Within r2SCAN+rVV10, a surface Ru atom (bonded to O and 9 Ru, and to Mo of the adsorbate; 1.1 Å below the adsorbate-free surface's top heavy atom) beside reacted MoOCl4 (split into Cl3MoO (on O and Ru) and Cl (on Ru)) on Ru(0001)-(2×2) with 0.25 ML of O in hcp sites (surface coverage 0.99 nm⁻²) (remark: other products may be lower) is found to have a bond length d(Ru-O) of 2.06 Å, a smallest bonded Ru–Ru distance of 2.58 Å, a d_max(Ru–Ru) of 2.84 Å and a bond length between surface Ru and adsorbate Mo of 2.48 Å.